First-principles data

| Compound | Space group | Case | Theory | Remark | Computed energy gap [eV] | experimental value |
|---|---|---|---|---|---|---|
| Sr2SiO4 | I4/mmm | - | PBEsol | - | 4.17 | - |
| Ag₅Sn | R32 | +1.2% biaxial strain in the (10-10) plane | vdW-DF-cx | - | 0.00 | - |
| AlIn₃P₂AsSb | P1 | +2% uniaxial strain along [010] | TASK | - | 1.46 | - |
| Zn3Cu | I4/mmm | - | HSE06 | - | 0.00 | - |
| BaSrMg₄As₄ | C2/m | - | LDA | - | 1.09 | - |
| Nb₃Zn | Pm-3m | - | HSE06 | - | 0.00 | - |
| GaAlPBi | P-4m2 | on the lattice of GaAlPSb | r²SCAN+D3(BJ) | - | 0.25 | - |
| Ta₂W₂Mo | I4mm | +2% uniaxial strain along [100] | r²SCAN | - | 0.00 | - |
| Ti₄GaSnN₂ | P-6m2 | - | WC | - | 0.00 | - |
| ordered Sn₀.₅Si₀.₅O₂ | Cmmm | -4.5% biaxial strain in the (001) plane, other dimensions held | HSE06 | - | 5.47 | - |
| ScAuTe2 | R-3m | - | HSE06 | - | 1.11 | - |
| MgIn₂Se₄ | P-42m | - | HSE06 | - | 2.03 | - |
| BaNbP2O8 | C2/m | +2.25% uniaxial strain along [100] | HSE06 | doubtful: a missing or small moment may come from starting with too little spin, or none | 0.00 | - |
| ZrNi2Hg3 | P6/mmm | - | HSE06 | - | 0.00 | - |
| LaRu₂AsP | I4mm | - | PBEsol | - | 0.00 | - |
| Cs₄AuCuAs₂ | C2/m | +1.5% uniaxial strain along [100] | EV93 | - | 1.16 | - |
| ordered In₀.₅Al₀.₅P | P3m1 | - | HSE06 | - | 2.19 | In0.5Al0.5P (alloy, F-43m): smallest direct gap 2.61 eV (film, 6e+17 carriers per cm³, p-type cladding layer in laser structure, photoreflectance) |
| NbPd₂ | Immm | -2% biaxial strain in the (100) plane | PBEsol | - | 0.00 | - |
| ZnAlB₄ | Immm | - | HSE06 | - | 0.00 | - |
| Mn₂Fe₃ | Fmmm | at 6 GPa | HSE06 | doubtful: it relaxed to a cell whose proportions differ from the given one's by over 8% | 0.00 | - |
| AuGaSnS₄ | I-4 | on the lattice of AgGaSnS4 | r²SCAN+SOC | - | 1.05 | - |
| LaNiO2 | P4/mmm | -2.4% biaxial strain in the (001) plane | HSE06 | - | 0.00 | - |
| YSc₂InN₄ | Cmmm | +1% biaxial strain in the (001) plane, other dimensions held | sX-LDA | - | 1.55 | - |
| NaAlSbH | P63mc | - | MN15-L | - | 1.91 | - |
| Y₂ZnNi₃ | R-3m | - | rVV10 | - | 0.00 | - |
| BaTlSCl | R3m | - | optPBE-vdW | - | 2.71 | - |
| LaAg₄In₂ | I4/mmm | - | r²SCAN | - | 0.00 | - |
| KHO | P21 | - | DD-RSH-CAM | - | 8.57 | - |
| CaCdAsCl | R-3m | on the lattice of CaZnAsCl | HSE06+D3(BJ) | - | 2.23 | - |
| Ba₂Al₄Si₃As | P-4m2 | - | r²SCAN | - | 0.00 | - |
| ZrPdAl | P6₃/mmc | - | vdW-DF-C09 | - | 0.00 | - |
| Au2Ag5 | C2/m | - | r²SCAN+rVV10 | - | 0.00 | - |